DFT results

formula & space group & functional & calculated bandgap energy [eV] \\
\hline
monoclinic PbV$_{4}$Se$_{8}$ & C2/m & r²SCAN & 0.00 \\